HSE06+D3(BJ) gives C16H4I4P4 (P-1) (at 1.5 GPa) a computed lowest direct bandgap of 1.764 eV.

r²SCAN predicts that MgY2SiN4 (I-42m) has a computed lowest direct bandgap of 2.599 eV.

SevenNet-l3i5 (machine-learned potential) gives ordered CaSn₂Se₁.₅S₁.₅ (P2/m) an enthalpy of formation of -0.92 eV/atom.

PBEsol gives InBi2Te4 (Pbam) a D(E) averaged from about 0.4 eV below to about 0.4 eV above E_F of 0.360 states/eV per atom.

WC gives B₂SbAs (Cm) a volume per atom of 16.0 Å^3/atom.

r²SCAN predicts that NbFe6Ir (P4/mmm) has a D(E) averaged from about 0.2 eV below to about 0.2 eV above E_F of 0.444 states/eV per atom, a spin polarisation near the Fermi level of 8.18 % and a largest local spin magnetic moment μ_spin of 2.852 μ_B.

r2SCAN-L gives δ′-niobium nitride (shear strain of +3.38% between the [0001] and [11̄00] directions) a D(E) averaged from about 0.2 eV below to about 0.2 eV above E_F of 0.196 states/eV per atom, an avg. Fermi velocity v_F of 4.234 10⁵ m/s, a strain-induced change in total energy of 7.677 meV atom⁻¹ and a shear stress of 6.772 GPa.

PBEsol gives K₂BaCd₂Te₄ (C2/m) an enthalpy of formation of -0.92 eV/atom.